Calculated properties

crystal, space group, functional, mean bond length between the Ta site and its 6 nearest neighbours [Å]
NbS4Ta, P2/m, r2SCAN+D3(BJ), 2.461
WMo2TaO8, P2/m, r²SCAN, 2.018